Simulation summary

Mg6AuCu intermetallic (P4/mmm)
functional: EAM (force field)
lowest optical phonon frequency at Γ (imaginary shown as negative): 75.47 1/cm

hafnium zirconium nitride (Hf5ZrN6) (P2/m)
functional: PET-OMat-S (machine-learned potential)
lowest optical phonon frequency at Γ (imaginary shown as negative): 102.6 1/cm